compound, space group, case, method, remark, formation energy [eV]
FePtNi, Cm, "neutral C interstitial, 36-atom cell, from the pure elements", r2SCAN meta-GGA, doubtful: it includes the strain energy of another functional's geometry, 1.0